DFT results

| Compound | Symmetry | Theory | Result |
|---|---|---|---|
| Zr2Ru3Al | P4/mmm | r²SCAN | formation enthalpy -0.7 eV atom⁻¹ |
| O6PaSr2Yb | R-3m | r²SCAN | minimum protactinium–oxygen bond distance d_min 2.16 Å; minimum ytterbium–oxygen bond distance d_min 2.18 Å; minimum strontium–oxygen bond distance d_min 2.69 Å |